compound  symmetry  theory  shortest Zr–Rh distance [angstrom]  shortest Ca–Rh distance [angstrom]
CaZr2Rh3  P4/mmm  r2SCAN  2.71  3.14